First-principles data

Compound & Case & Theory & Remark & Result \\
\hline
La$_{2}$Si$_{2}$O$_{7}$ in the amorphous state & reaction Si-O + CH3OH → Si-OCH3 + H-O of one molecule with one Si-O bond, in the pre-reactive complex for attack at Si in 4-fold O coordination, at a typical 1.66 Å bond to a leaving O that links 2 Si at an angle of 118° & r2SCAN+rVV10 & a learned potential made the glass; other bonds change too & Si–O distance for the scissile bond (attacked to departing atom) 1.67 Å; separation between the Si under attack and the incoming molecule's O 2.80 Å; distance between the attacking molecule's oxygen and the transferring hydrogen 0.97 Å; d(O_leaving–H_transferred) 1.84 Å \\
clean Ru(0001) & ordered monolayer of the thiol C6H5F9S (R-SH → RS* + ½ H2, R = 1H,1H,2H,2H-perfluorohexyl), molecular coverage 2.27 nm⁻², 1 per periodic cell & BEEF-vdW on rev-vdW-DF2 geometries & this kind of calculation missed its lab check; such changes were mostly too negative & work-function modification Δϕ due to the coating -0.96 eV \\
w-AlN(0001) parallel-plate capacitor (TaC(110) plates, shorted, V = 0) & t$_{FE}$ = 8 cation layers, TaC (rock salt) strained to the FE, abrupt interfaces, single domain & TASK on r2SCAN+rVV10 geometries & the same calculation in r2SCAN+rVV10 missed its lab check; an electrode reconstructed; includes any change in the interface's bonding & change in the interfacial barrier E$_{C}$ − E$_{F}$ on ferroelectric switching (P away from minus toward the electrode) 0.09 eV \\
otherwise H-covered Si(110) & reaction Si2H6(g) → Si2H5* + H* (dissociative adsorption) at two top atoms that face each other across a trough (bare Si and bare Si), 1.25 nm² cell & transition-state theory on HSE06-D3(BJ)//r2SCAN+rVV10 & r2SCAN+rVV10 missed its lab check on barriers; a barrierless path may exist & log10 r (r in s⁻¹ per free site), from the gas phase at 1 Torr and 600 °C 4.5; log10 r (r in s⁻¹ per free site), from the gas phase at 1 Torr and 800 °C 4.2; log10 r (r in s⁻¹ per free site), from the gas phase at 1 Torr and 1000 °C 4.1; log10 of the rate coefficient in s⁻¹ for crossing the barrier out of the adsorbed state at 400 °C 11.3; log10 of the rate coefficient in s⁻¹ for crossing the barrier out of the adsorbed state at 600 °C 11.4; log10 of the rate coefficient in s⁻¹ for crossing the barrier out of the adsorbed state at 800 °C 11.4 \\